Simulation summary

With r2SCAN+rVV10 with HSE06 band edges, we obtain for the MoO2(10-1) (P2_1/c)/ZrSe3(001) (P2_1/m) interface (remark: this method failed a lab check: a barrier's change between two metals on one substrate) an electron barrier of 0.914 eV and a hole barrier of 0.0324 eV.

Calculations on the Ta2B(001) (I4/mcm)/Sb2Se3(100) (Pnma) interface with r2SCAN+rVV10 with HSE06 band edges (remark: this method failed a lab check: a barrier's change between two metals on one substrate) yield an electron barrier of 0.763 eV and a hole barrier of 0.577 eV.

With r2SCAN+rVV10 with HSE06 band edges, we obtain for the Cu(100) (Fm-3m)/NdAlO3(11-20) (R-3c) interface (remark: this method failed a lab check: a barrier's change between two metals on one substrate; 4f levels left out) an electron barrier of 1.82 eV and a hole barrier of 3.85 eV.

With r2SCAN+rVV10 with HSE06 band edges, we obtain for Ir(001) on HfO2(001) (tetragonal zirconia structure) an electron barrier of 2.55 eV.

With r2SCAN+rVV10 with HSE06 band edges, we obtain for Fm-3m ThSe(100) on P63/mmc InGaO3(11-20) (remark: this method failed a lab check: a barrier's change between two metals on one substrate) an electron barrier of -0.299 eV and a hole barrier of 3.60 eV.

With r2SCAN with hybrid band edges, we obtain for Si0.6La0.4O1.31N0.33 on a 4H-SiC substrate (remark: a learned potential made the glass; this method failed a lab check: barrier for electrons) an electron barrier of 1.41 eV.

Calculations on 1L GaS supported on Ta(100) with r2SCAN+rVV10 with HSE06 band edges (remark: the sheet didn't stay whole; this method failed a lab check: a barrier's change between two contacts, against spectra) yield an electron barrier of 1.17 eV and a hole barrier of 2.11 eV.

Calculations on the Pt6Si5(001) (P2_1/m)/B6As(01-12) (R-3m) interface with r2SCAN+rVV10 with HSE06 band edges (remark: this method failed a lab check: a barrier's change between two metals on one substrate) yield an electron barrier of 1.56 eV and a hole barrier of 1.84 eV.

With r2SCAN+rVV10 with HSE06 band edges, we obtain for the AuSn(10-11) (P6_3/mmc)/BeSe(110) (F-43m) interface (remark: this method failed a lab check: a barrier's change between two metals on one substrate) an electron barrier of 1.48 eV and a hole barrier of 1.85 eV.

Calculations on the Pd(110) (Fm-3m)/MgTe2O5(010) (Pbcn) interface with r2SCAN+rVV10 with HSE06 band edges (remark: this method failed a lab check: a barrier's change between two metals on one substrate) yield an electron barrier of 1.72 eV and a hole barrier of 1.56 eV.

Calculations on a Mo/ZnS(001) stack with r2SCAN with HSE06 band edges (remark: this method failed a lab check: a barrier's change between two contacts on one III–V crystal; this method failed a lab check: a barrier's change between two nitrides or other such compounds on Si or Ge) yield an electron barrier of 1.14 eV and a hole barrier of 2.22 eV.

With r2SCAN+rVV10 with HSE06 band edges, we obtain for 1L phosphorene supported on MoSi2(110) (remark: this method failed a lab check: a barrier's change between two contacts, against spectra) an electron barrier of 0.524 eV and a hole barrier of 0.994 eV.

With r2SCAN+rVV10 with HSE06 band edges, we obtain for Fm-3m Ag(110) on I-43d Sc4C3(110) (remark: this method failed a lab check: a barrier's change between two metals on one substrate) an electron barrier of 1.09 eV and a hole barrier of -0.125 eV.

Calculations on the Au(100) (Fm-3m)/NaI(100) (Fm-3m) interface with r2SCAN+rVV10 with HSE06 band edges (remark: this method failed a lab check: a barrier's change between two metals on one substrate) yield an electron barrier of 2.49 eV and a hole barrier of 1.98 eV.

With r2SCAN+rVV10 with HSE06 band edges, we obtain for the TaB(001) (Cmcm)/Ca2PI(0001) (R-3m) interface (remark: this method failed a lab check: a barrier's change between two metals on one substrate) an electron barrier of 0.394 eV and a hole barrier of 1.93 eV.

With r2SCAN+rVV10 with HSE06 band edges, we obtain for Cr(110) on HfSiO4(101) (zircon structure) an electron barrier of 2.99 eV.